compound & symmetry & case & theory & remark & work function φ [eV] \\
\hline
NbPtGe & P21/m & (010) surface, 5.8 Å film & r2SCAN+SOC & - & 4.62 \\
Fe6AlSi5 & Immm & (001) surface, 17.5 Å film & DFT-PBEsol & - & 5.04 \\
manganese disilicide & - & slab cut parallel to the (001) plane, thickness of about 15 Å, with substitution of the outermost Si by Sn & DFT (LDA) & - & 4.99 \\
Cu$_{4}$Pt$_{5}$(100) slab & I4/mmm & film 8.1 angstroms in thickness & DFT-PBEsol & - & 5.04 \\
Cr$_{2}$MoW$_{3}$(110) slab & P4/mmm & film 8.6 angstroms in thickness & HLE17 & - & 5.09 \\
Au2Al & Cmc21 & (010) surface, 8.8 Å film & GAM & - & 4.53 \\
AlB2 & - & (10-11) film, about 10 Å thick & hybrid DFT (HSE06) & doubtful & 4.30 \\
Co$_{6}$Nb$_{5}$Ta$_{2}$(10$\bar{1}$1) slab & R$\bar{3}$m & film 12.6 angstroms in thickness & SG4 & - & 4.15 \\